Calculated properties

Sc at the Σ3 (111)[1-10] symmetric tilt grain boundary in bcc Mo, substituting on the most compressed Mo site, one solute atom per 0.69 nm²; r²SCAN (remark: this method missed its lab check); E_seg vs. substitutional solute in bulk Mo (E_seg < 0: segregation favored) 0.87 eV